Calculated properties

Within PBE+U, Gd3Ag2As3 (P63/mmc) is found to have a max. atomic spin moment m_s of 6.920 Bohr magnetons.
FeCrO3 (R32) was studied in PBE+U, where its max. atomic spin moment m_s equals 4.162 Bohr magnetons.
Ca2TiMnO6 (P4/mmm) was studied in revPBE (remark: not the ground state), where its max. atomic spin moment m_s equals 2.265 Bohr magnetons.
Mn2OSe (P-4m2) ((001) plane strained biaxially by +1%) was studied in DFT-PBEsol, where its max. atomic spin moment m_s equals 3.284 Bohr magnetons, its ΔE vs. the undeformed cell equals 0.955 meV atom⁻¹ and its mean in-plane normal stress in the tension-positive convention equals 1.034 GPa.